Calculated properties

Within r2SCAN+rVV10, (benzene)(1,3-cyclohexadiene)ruthenium adsorbed on bare Ru(0001) (1.01 nm² cell) (remark: crowded by its periodic images; the adsorbed molecule has a nearly broken bond) is found to have an E_ads of the molecule (negative = bound) of -4.02 eV.

W at the Σ9 (114)[1-10] symmetric tilt grain boundary in bcc Mo (one solute atom per 0.84 nm²) was studied in RPBE (remark: only its sign in r2SCAN was checked against measurements), where its Δ(2γ_int) per solute atom in the Rice-Wang model, solute at its most stable site on either fracture surface (negative = embrittling) equals -0.02 eV.